Crystal	Space group	Theory	Mean Al–neighbor distance (3 nearest neighbors) [angstrom]
AlBN2	Amm2	rVV10	1.789